According to HSE06@PBE, Pb2Hg3Zn3S8 in P3m1 has a calculated smallest direct gap of 0.939 eV.
According to r2SCAN, ordered Hf0.5Ti0.5C in R-3m (remark: doubtful: it includes the strain energy of another functional's geometry) has a ΔEf of -1.1 eV atom⁻¹.